Calculations on MoTi3C4 (Cmmm) with r2SCAN meta-GGA yield a ρ of 5.90 g/cm³, an energy above the convex hull of competing phases of 48 meV/atom, an atomization energy per atom of 7.04 eV atom⁻¹ and a DOS(EF) of 0.36 per eV per atom.

With r2SCAN meta-GGA, we obtain for Ba3ZrTi2N6 (Pmmn) a total magnetic moment per atom of 0.00 μB/atom.